Simulation summary

| formula | space group | system | theory | remark | result |
|---|---|---|---|---|---|
| Pt4SSe4Te3 | P1 | Bi_Pt defect (next to 1 S, 1 Se and 4 Te), 1-in-8 replacement | HSE06 hybrid DFT | - | density of states within about 0.4 eV of the Fermi level 0.199 states/eV per atom |
| La5NS4 | C2/m | - | optB88-vdW | - | density of states within about 0.4 eV of the Fermi level 0.383 states/eV per atom |
| ZrCr6P4 | P-6m2 | - | optPBE-vdW | - | density of states within about 0.4 eV of the Fermi level 1.114 states/eV per atom |
| ZrSn3S7Te | P3m1 | - | r2SCAN-L | - | density of states within about 0.4 eV of the Fermi level 0.190 states/eV per atom |
| Ag4Cu4PO5 | P2/c | intermediate pair | r2SCAN+D3(BJ)-ATM | doubtful: the cells may be in different spin or electronic states, so their differences needn't come from the stated change | density of states within about 0.4 eV of the Fermi level 0.298 states/eV per atom; interaction energy of the pair (negative for attraction) -0.139 eV |
| Zr3S3Se2Te | P3m1 | Ta_Zr defect (next to 6 S), 1-in-12 replacement | DFT-LDA | - | density of states within about 0.4 eV of the Fermi level 0.322 states/eV per atom |
| Mn2Ga2Se5 | - | Si_Ga defect in a sheet, Si doping level: 25% | GGA-PBEsol | not the ground state | density of states within about 0.4 eV of the Fermi level 0.377 states/eV per atom; spin polarisation near the Fermi level -13.95 %; net spin moment of the cell 17.82 μB; largest spin moment on one atom 4.071 μB |
| Mg2ZnGa9 | P4/mmm | Sn_Mg defect, 1-in-4 replacement | HSE12s | - | density of states within about 0.4 eV of the Fermi level 0.316 states/eV per atom |
| Zr3In | P6_3/mmc | Tl_In defect (site 2 of 2), 1-in-8 replacement | GGA-PBEsol | - | density of states within about 0.4 eV of the Fermi level 0.929 states/eV per atom |
| PtNiCu2 | I-4m2 | - | GGA-PBEsol | doubtful: a missing or small moment may come from starting with too little spin, or none | density of states within about 0.4 eV of the Fermi level 1.224 states/eV per atom |
| TiSn3S7Te | P3m1 | Se_S defect (site 2 of 7), 1-in-21 replacement | GGA-PBEsol | - | density of states within about 0.4 eV of the Fermi level 0.306 states/eV per atom |
| Ta4Mo3 | I4/mmm | Hf_Ta defect (14-fold site), 1-in-20 replacement | GGA-PBEsol | - | density of states within about 0.4 eV of the Fermi level 0.890 states/eV per atom |
| Nb5WC3 | P3m1 | - | HSE06 hybrid DFT | - | density of states within about 0.4 eV of the Fermi level 0.292 states/eV per atom |
| orthorhombic platinum monosilicide | - | Ag_Pt defect, 1-in-16 replacement | GGA-PBEsol | - | density of states within about 0.4 eV of the Fermi level 0.259 states/eV per atom |
| Hf2TiSe4Te2 | C2/m | La_Hf defect, 1-in-6 replacement | HSE06+D3(BJ) | - | density of states within about 0.4 eV of the Fermi level 0.172 states/eV per atom |
| ZrTi4Ir | C2/m | - | r2SCAN+SOC | - | density of states within about 0.4 eV of the Fermi level 1.032 states/eV per atom |
| GeSi13C2 | Cm | neutral O interstitial, 32-atom cell | DFT-LDA | - | density of states within about 0.4 eV of the Fermi level 0.110 states/eV per atom |
| La2PdCu3Al4 | C222 | Ag_Cu defect (4-fold site), 1-in-9 replacement | HSE06 hybrid DFT | - | density of states within about 0.4 eV of the Fermi level 0.534 states/eV per atom |
| La2Ni4AgP3 | P-4m2 | - | r2SCAN+rVV10 | - | density of states within about 0.4 eV of the Fermi level 0.537 states/eV per atom |
| Rb2TcF6 | P-3m1 | - | r2SCAN+D3(BJ) | doubtful: the average over energy may be far from the value at the Fermi level itself, and can even change the other way | density of states within about 0.4 eV of the Fermi level 0.928 states/eV per atom |
| Nb3Se4 | P6_3/m | - | DFT-LDA | - | density of states within about 0.4 eV of the Fermi level 0.471 states/eV per atom |
| InGa5N5Sb | P3m1 | - | GGA-PBEsol | - | density of states within about 0.4 eV of the Fermi level 0.111 states/eV per atom |
| Ti2VIr | Fm-3m | - | WC | - | density of states within about 0.4 eV of the Fermi level 1.062 states/eV per atom; spin polarisation near the Fermi level -34.53 %; largest spin moment on one atom 1.127 μB; magnetocrystalline anisotropy (positive for an easy axis) 0.000 meV/atom; magnetocrystalline anisotropy per volume (positive for an easy axis) 0.000 MJ/m³; orbital moment of the most magnetic element 0.005 μB |
| Pd2SbTe3 | P-3 | Pd_Sb^{×} defect, 36 atoms/cell | MS-B86bl | - | density of states within about 0.4 eV of the Fermi level 0.437 states/eV per atom |
| Pd12AuBi3 | P4/mmm | Ni_Pd defect (site 2 of 5), 1-in-24 replacement | GGA-PBEsol | - | density of states within about 0.4 eV of the Fermi level 0.550 states/eV per atom |
| Ce2Si7 | Cmmm | - | HSE06 hybrid DFT | - | density of states within about 0.4 eV of the Fermi level 0.550 states/eV per atom |
| AuSnSb | F-43m | Ge_Sb defect, 1-in-8 replacement | r2SCAN meta-GGA | - | density of states within about 0.4 eV of the Fermi level 0.393 states/eV per atom |
| Zr6IrTe2 | P31m | - | r2SCAN meta-GGA | - | density of states within about 0.4 eV of the Fermi level 0.630 states/eV per atom |
| Zr2TaSe2S3Te | Cm | - | rVV10 | - | density of states within about 0.4 eV of the Fermi level 0.418 states/eV per atom; shear modulus (Hill average) 21.75 GPa; Young's modulus (Hill average) 54.09 GPa; highest zone-centre vibration of the computed cell 312.6 cm⁻¹; energy of mixing from Zr2TaSe5Te and Zr2TaS5Te in the Cm structure -6.595 meV/atom; Poisson's ratio (Hill average) 0.243 |
| SnSi | P2_1 | - | mBEEF | - | density of states within about 0.4 eV of the Fermi level 0.256 states/eV per atom |
| Ca2AuCu3Ge4 | P-4m2 | Au_Ge^{×} defect (site 1 of 3), 30 atoms/cell | r2SCAN+SOC | - | density of states within about 0.4 eV of the Fermi level 0.370 states/eV per atom |
| Mo7Ag | C2/m | Mo_Ag^{×} defect, 32 atoms/cell | GGA-PBEsol | - | density of states within about 0.4 eV of the Fermi level 0.698 states/eV per atom |